Calculated properties

hydroxylated α-Al$_{2}$O$_{3}$(0001) surface with 15.3 bridging OH groups per nm², W atom (in F5W; bonded to 5 F, and to O of the surface) of the adsorbed product of the step O-H* + WF6 → O-WF5* + HF, θ = 0.73 nm⁻²
functional: r2SCAN+rVV10
remark: the product may have lower forms
W-F bond length (min): 1.86 angstrom
longest W-F bond distance: 1.89 angstrom
length of the W-O bond to the substrate: 1.78 angstrom
height relative to the topmost heavy atom of the surface before adsorption: 2.3 angstrom

(2×2)-O_hcp/Ru(0001) at θ_O = 0.25, W atom (bonded to 6 F, and to O of the surface) of intact adsorbed WF6, θ = 0.99 nm⁻²
functional: r2SCAN+rVV10
remark: partly dissociated, with a bond stretched by over 18%; a bond of the surface opens
W-F bond length (min): 1.85 angstrom
longest W-F bond distance: 2.19 angstrom
length of the W-O bond to the substrate: 1.79 angstrom
height relative to the topmost heavy atom of the surface before adsorption: 2.2 angstrom